formula & symmetry & case & method & remark & result \\
\hline
gas-phase reaction e + Ru(CO)3(PF3) → CO⁺ + Ru(CO)2(PF3) + 2e & - & - & ωB97M-V//ωB97X-D3(BJ) & not checked against measurements & Eth (thermochemical, 0 K) 15.90 eV \\
B1-phase AlN with Mg occupying 12.5% and Zr occupying 12.5% of cation sites & - & cell and ions relaxed to zero stress, single Al36Mg6Zr6N48 SQS cell & HSE06 on r2SCAN+rVV10 geometries & not checked against measurements & VBO vs. wurtzite phase, anion-site alignment 0.00 eV; ΔEc relative to wurtzite (anion-aligned) -0.23 eV \\
vacancy-compensated Cd-doped ZrO2 (monoclinic, P21/c) with 6.25% Cd on cation sites and 3.12% vacancies on O sites & - & cell and ions relaxed to zero stress, single Zr30Cd2O62 SQS cell & r2SCAN & - & one third of the trace of the static dielectric tensor at fixed strain 19.8; lowest principal low-frequency permittivity at constant strain, electronic plus ionic 16.9; median principal value of the static relative permittivity tensor, constant strain 20.7; largest principal low-frequency dielectric constant, clamped (fixed strain) 21.6 \\
Al(N(CH3)2)2Br adsorbed on Al/Sc-terminated Al3Sc(111) & - & - & detailed balance with unit sticking on rev-vdW-DF2 & this method missed its lab check on binding energies & log10(kd/s⁻¹) for desorption at 200 °C -2.5; log10(kd/s⁻¹) for desorption at 300 °C 1.3; log10(kd/s⁻¹) for desorption at 400 °C 4.0 \\
hydroxyl-terminated bixbyite Y2O3(111) with 3.1 bridging OH groups per square nanometer & - & C atom (in C3H9Si; bonded to 3 H and Si; one of 3 alike) of the adsorbed product of the step O-H* + SiMe3(NMe2) → O-SiMe3* + HNMe2, adsorbed at a surface density of 0.52 × 10¹⁴ per cm² & r2SCAN+rVV10 & the product may have lower forms & d_C-H 1.09 Å; d_C-Si 1.87 Å; height along the surface normal, measured from the adsorbate-free slab's topmost heavy atom 2.7 Å \\
monoclinic HfO2(-111) hydroxylated to 2.3 bridged and 2.3 terminal OH groups/nm² & - & N atom (in C6H18N3Zr; bonded to 2 C and Zr, and to Hf of the surface; one of 2 alike) of reacted Zr(NMe2)4 (split into C6H18N3Zr (on Hf and O) and C2H7N (with H from the slab, with no bond to the surface)), adsorbed at a surface density of 0.76 × 10¹⁴ per cm² & HSE06 ΔSCF on r2SCAN+rVV10 geometries & not checked against measurements; other products may be lower & N 1s binding energy shift with respect to N bound to 2 C and one Zr in gas-phase TDMAZr 0.24 eV \\
ordered In0.125Al0.875N & #8 & Br incorporated on the N sublattice (Br_N), ordered alloy, substitution at a 2a site surrounded by 4 aluminum atoms on average 1.94 Å away, with bromine and nitrogen chemical potentials of -1.53 and -0.2 eV referenced to the pure elements & r2SCAN with HSE06 band edges & a lower state may be missing; not converged with the cell's size; not checked against measurements & defect formation energy of the +2 charge state for EF at the valence band edge -0.04 eV; formation energy (EF = Eg/2) 4.49 eV \\
hydrogen in place of oxygen in a stack of (010)-oriented monoclinic HfO2 between (110)-oriented tungsten electrodes with 5.6 additional oxygen atoms per square nanometer & - & N = 9.4×10¹³ cm⁻², 1.8 Å from the electrode's outermost plane at interface 1, site with 2 Hf and 2 W bonds & PBEsol & one site in one model & number of electrons transferred from the defect to the electrode (Bader) 0.75; hydrogen Bader charge -0.54 e \\
bond scission in a free Fe(NO) molecule yielding Fe and NO & - & - & CCSD(T)//ωB97X-D3(BJ) & not checked against measurements; a ground state's spin is unsure & BDE at 0 K 0.84 eV \\
protonolysis reaction RhCl(CO)2 + (CH3)2NNH2 → Rh(CH3N(CH3)NH)(CO)2 + HCl in the gas phase & - & - & ωB97X-D3(BJ) & - & distance between the Rh and Cl atoms of the reacting bond in the first reactant 2.24 Å; Mayer bond order of the first reactant's reacting rhodium–chlorine bond 0.84; first reactant's Hirshfeld charge on rhodium 0.27 e; length of the hydrogen–nitrogen bond that reacts in the second reactant 1.01 Å; MBO of the reacting H–N bond in reactant 2 0.99 \\
diamond-cubic Ge & Fd-3m & Sn on Ge's site, neutral, 1e20 defects/cm³ & r2SCAN + T-matrix and Boltzmann transport & this method missed its lab check & mean rate of pure mass-difference scattering of phonons by defects at 0.5 THz 0.0045 ns⁻¹; mean rate of pure mass-difference scattering of phonons by defects at 1 THz 0.090 ns⁻¹; mean rate of pure mass-difference scattering of phonons by defects at 1.5 THz 0.79 ns⁻¹; mean rate of pure mass-difference scattering of phonons by defects at 2 THz 8.2 ns⁻¹; mean rate of pure mass-difference scattering of phonons by defects at 3 THz 8.0 ns⁻¹; mean rate of pure mass-difference scattering of phonons by defects at 4 THz 2.8 ns⁻¹ \\
ReF6···SiH3 pre-reaction complex for gas-phase abstraction leading to ReF5 + SiH3F & - & spin multiplicity 3 & r2SCAN-D4//ωB97X-D3(BJ) & not checked against measurements; strong spin-orbit coupling is left out & enthalpy at 298 K with respect to the infinitely separated reactants -11.6 kJ mol⁻¹ \\